DFT results

ordered CdS0.8Se0.2 [#82] by PBEsol => lowest zone-center optical phonon frequency (negative if imaginary) 52.91 cm^-1
KCuAl2Se4 [#82] by LC-ωPBE => lowest zone-center optical phonon frequency (negative if imaginary) 39.23 cm^-1
B2 CoGa, under biaxial strain of +3% in the (111) plane by MACE-MPA-0 (machine-learned potential) => lowest zone-center optical phonon frequency (negative if imaginary) 164.6 cm^-1
SrMgAg5 [#119], +0.75% [001] uniaxial strain by PBEsol => lowest zone-center optical phonon frequency (negative if imaginary) 65.86 cm^-1
NbVB8 [#12], at p = 3 GPa by PBEsol => lowest zone-center optical phonon frequency (negative if imaginary) 236.8 cm^-1
Ag2Al [#65] by r2SCAN => lowest zone-center optical phonon frequency (negative if imaginary) 70.54 cm^-1
TiMo2Co [Imm2] by r2SCAN => lowest zone-center optical phonon frequency (negative if imaginary) 164.8 cm^-1
Heusler FeCo2Ge [Fm-3m], +1.2% uniaxial strain along [110] by HSE06 => lowest zone-center optical phonon frequency (negative if imaginary) 195.2 cm^-1
Ir2Cd3 [P-3m1] by r2SCAN => lowest zone-center optical phonon frequency (negative if imaginary) 73.99 cm^-1
VSe [#194], -2% [0001] uniaxial strain by r2SCAN (remark: not the ground state) => lowest zone-center optical phonon frequency (negative if imaginary) 151.8 cm^-1
AgCN [P6mm] by PET-OMAD-S+D3(BJ) (machine-learned potential) (remark: doubtful: it relaxed to a cell whose proportions differ from the given one's by over 8%) => lowest zone-center optical phonon frequency (negative if imaginary) 131.4 cm^-1
ordered CdS0.25Se0.75 [#47] by PBEsol => lowest zone-center optical phonon frequency (negative if imaginary) -41.47 cm^-1